Calculated properties

formula  space group  case  theory  remark  result
cristobalite-like GeSe2  I-42d  copper interstitial defect (Cu_i)  r²SCAN+rVV10  this charge state isn't settled  shortest Cu–Se bond length, q = +1 2.43 angstrom; shortest Cu–Se bond length, q = -1 2.35 angstrom
GeAsSe  Pnna  copper interstitial defect (Cu_i)  DD-RSH-CAM  -  shortest Cu–Se bond length, q = +1 2.42 angstrom; shortest Cu–Se bond length, q = -1 2.41 angstrom
alpha-As2Se3  -  copper-on-arsenic substitution (Cu_As), on the 4e site with 3 Se neighbours at a mean 2.43 Å  DD-RSH-CAM  -  shortest Cu–Se bond length, q = +2 2.45 angstrom; Cu displacement from the ideal lattice site, charge state +2 1.92 angstrom; shortest Cu–Se bond length, q = -1 2.36 angstrom; Cu displacement from the ideal lattice site, charge state -1 0.87 angstrom; shortest Cu–Se bond length, q = -2 2.38 angstrom; Cu displacement from the ideal lattice site, charge state -2 0.88 angstrom